Computed values

formula  case  method  remark  intrinsic activation energy of the surface step, from the adsorbed reactant [eV]  apparent activation barrier, referenced to the gas-phase reactant [eV]
reaction Ru(cymene)(chd)* → Ru(cyclo[CH2CHCHCHCHCH])(cymene)* + H* on Ru(0001)  chd: 1,3-cyclohexadiene, cymene: p-cymene  rev-vdW-DF2  this method missed its lab check  0.79  -1.05